Calculated properties

r²SCAN predicts that Hf at the (10-11)[1-210] symmetric tilt grain boundary in hcp Ru (one solute atom per 0.66 nm²) (remark: not checked against measurements) has a free-surface segregation energy from a substitutional site in bulk Ru (negative if bound) (solute at its most stable site on either fracture surface) of -1.17 eV.